BiPdPo [P213]; GGA-PBEsol; ω_ln: 7.7 meV; London penetration depth λ_L in the clean limit: 59 nm; coherence length ξ of the defect-free superconductor: 3082 nm; λ × mean-squared phonon energy: 40 meV²
RuLaN2 [P4/mmm]; GGA-PBEsol; ω_ln: 19.7 meV; London penetration depth λ_L in the clean limit: 42 nm; coherence length ξ of the defect-free superconductor: 243 nm; superconducting gap variation over the Fermi surface: 144 %; λ × mean-squared phonon energy: 620 meV²
AcAu [Cmcm]; GGA-PBEsol; ω_ln: 7.1 meV; λ × mean-squared phonon energy: 23 meV²
SnPdNiMg [F-43m]; GGA-PBEsol; ω_ln: 10.2 meV; London penetration depth λ_L in the clean limit: 35 nm; coherence length ξ of the defect-free superconductor: 2489 nm; λ × mean-squared phonon energy: 71 meV²
B2 MgLa; GGA-PBEsol; ω_ln: 9.9 meV; London penetration depth λ_L in the clean limit: 63 nm; coherence length ξ of the defect-free superconductor: 547 nm; λ × mean-squared phonon energy: 89 meV²
Nb5W [Cmmm]; GGA-PBEsol; ω_ln: 14.6 meV; London penetration depth λ_L in the clean limit: 35 nm; coherence length ξ of the defect-free superconductor: 54 nm; superconducting gap variation over the Fermi surface: 27 %; λ × mean-squared phonon energy: 290 meV²
L21 SnPd2Y; GGA-PBEsol; ω_ln: 4.6 meV; London penetration depth λ_L in the clean limit: 69 nm; coherence length ξ of the defect-free superconductor: 51 nm; superconducting gap variation over the Fermi surface: 56 %; λ × mean-squared phonon energy: 61 meV²
AlSrSi [P-6m2]; GGA-PBEsol; ω_ln: 12.9 meV; London penetration depth λ_L in the clean limit: 65 nm; coherence length ξ of the defect-free superconductor: 100 nm; superconducting gap variation over the Fermi surface: 55 %; λ × mean-squared phonon energy: 221 meV²
ZnCu2Zr [Fm-3m]; GGA-PBEsol; ω_ln: 10.9 meV; λ × mean-squared phonon energy: 73 meV²
Sc3BN [P3m1]; GGA-PBEsol; ω_ln: 18.8 meV; London penetration depth λ_L in the clean limit: 95 nm; coherence length ξ of the defect-free superconductor: 124 nm; superconducting gap variation over the Fermi surface: 62 %; λ × mean-squared phonon energy: 478 meV²
Ti4RhC3 [R-3m]; GGA-PBEsol; ω_ln: 17.9 meV; λ × mean-squared phonon energy: 154 meV²
PdH (palladium monohydride) [Fm-3m]; GGA-PBEsol; ω_ln: 23.0 meV; London penetration depth λ_L in the clean limit: 49 nm; coherence length ξ of the defect-free superconductor: 8 nm; superconducting gap variation over the Fermi surface: 36 %; λ × mean-squared phonon energy: 1747 meV²
ScTi2AlC [P4/mbm]; r²SCAN; ω_ln: 24.7 meV; intrinsic London penetration depth calculated with r²SCAN: 75 nm; coherence length ξ of the defect-free superconductor calculated with the r2SCAN functional: 2226 nm; λ⟨ω²⟩ (r2SCAN): 354 meV²
Ga2RuLi [Fm-3m]; GGA-PBEsol; ω_ln: 10.5 meV; London penetration depth λ_L in the clean limit: 39 nm; coherence length ξ of the defect-free superconductor: 209 nm; superconducting gap variation over the Fermi surface: 33 %; λ × mean-squared phonon energy: 153 meV²
ordered K0.5Na0.5 [P63/mmc]; GGA-PBEsol; ω_ln: 6.9 meV; λ × mean-squared phonon energy: 17 meV²
PdSe2 (palladium diselenide) [Pnnm]; GGA-PBEsol; ω_ln: 10.8 meV; London penetration depth λ_L in the clean limit: 64 nm; coherence length ξ of the defect-free superconductor: 68 nm; superconducting gap variation over the Fermi surface: 32 %; λ × mean-squared phonon energy: 163 meV²
CaOsB [P4/nmm]; GGA-PBEsol; ω_ln: 16.7 meV; London penetration depth λ_L in the clean limit: 60 nm; coherence length ξ of the defect-free superconductor: 1071 nm; λ × mean-squared phonon energy: 333 meV²
AgCs2GeBr4Cl2 [I4/mmm]; GGA-PBEsol; ω_ln: 7.8 meV; London penetration depth λ_L in the clean limit: 107 nm; coherence length ξ of the defect-free superconductor: 250 nm; superconducting gap variation over the Fermi surface: 51 %; λ × mean-squared phonon energy: 72 meV²
Hg4Pt [Im-3m]; GGA-PBEsol; ω_ln: 6.2 meV; λ × mean-squared phonon energy: 14 meV²
NbC (niobium(IV) carbide) [P63/mmc]; GGA-PBEsol; ω_ln: 29.2 meV; London penetration depth λ_L in the clean limit: 66 nm; coherence length ξ of the defect-free superconductor: 31 nm; superconducting gap variation over the Fermi surface: 28 %; λ × mean-squared phonon energy: 1267 meV²
PtIrP [F-43m]; GGA-PBEsol; ω_ln: 9.7 meV; London penetration depth λ_L in the clean limit: 58 nm; coherence length ξ of the defect-free superconductor: 54 nm; superconducting gap variation over the Fermi surface: 102 %; λ × mean-squared phonon energy: 286 meV²
Na2AgSn [F-43m]; GGA-PBEsol; ω_ln: 8.0 meV; London penetration depth λ_L in the clean limit: 46 nm; coherence length ξ of the defect-free superconductor: 4751 nm; λ × mean-squared phonon energy: 41 meV²
TlAuBa2 [Fm-3m]; GGA-PBEsol; ω_ln: 4.8 meV; London penetration depth λ_L in the clean limit: 51 nm; coherence length ξ of the defect-free superconductor: 664 nm; λ × mean-squared phonon energy: 25 meV²
LaIr2B2 [I4/mmm]; GGA-PBEsol; ω_ln: 20.4 meV; λ × mean-squared phonon energy: 354 meV²